Calculated properties

4H-SiC (P6₃mc), defect pair of the nitrogen interstitial and the oxygen interstitial, 4H polytype, charge +2, spin 1/2, about Cs symmetry, nucleus: C with 1 N at 1.43 Å, 1 O at 1.43 Å and 2 Si at 1.90 Å, 1.43 Å from the atom with the most spin; DD-PBE0 on HSE06 geometries; isotropic ¹³C hyperfine coupling a: -11.0 MHz; axial ¹³C hyperfine coupling b (A∥ = a + 2b): 12.3 MHz; net spin on the atom (in its Voronoi cell): 0.096 electrons